Task: estimate the DD-RSH-CAM result for Cd3STe2 (space group Imm2).
Answer: computed minimum vertical band gap 1.426 eV

Q: What does DD-RSH-CAM give for rhombohedral COSe (space group R3m, #160) (fixed COS cell)?
A: The computed minimum vertical band gap is 6.798 eV.